Computed values

When the reaction nPrCOOH → C4H7O2* + H* (by O-H scission, opening one of the surface's Si-N bonds; nPrCOOH = butanoic acid) on NH2/NH-terminated amorphous Si3N4 (4.3 NH2/nm², 4.3 NH/nm²) (1.16 nm² cell) is calculated with rev-vdW-DF2//r²SCAN+rVV10 (remark: r2SCAN+rVV10 missed its lab check on barriers; its edge-sharing tetrahedra may be unusually reactive; one patch of a glass that a learned potential made; the slab has a lower form), the reaction barrier from the adsorbed state is 0.36 eV and the energy of the transition state with respect to the separated reactants is -0.67 eV.